Computed values

| crystal | space group | system | method | result |
|---|---|---|---|---|
| zinc-blende SiGe | F-43m | P substituting for Ge, 1 in 16 | PBE | lattice parameter a 5.575 Å; average of the 4 shortest interatomic distances from the doping site 2.360 Å; change in average atomic volume -1.200 % |
| MgLaGa | P31m | - | PBEsol | lattice parameter a 7.480 Å; lattice constant c 4.582 Å |